First-principles data

Crystal  Space group  Method  Result
Ba6Ga3O  P21  hybrid DFT (HSE06)  size of the largest magnetic moment inside any gallium atomic sphere 0.22 μB
GaLaSr2Se5  Cmc21  r2SCAN+rVV10  bulk modulus B 42 GPa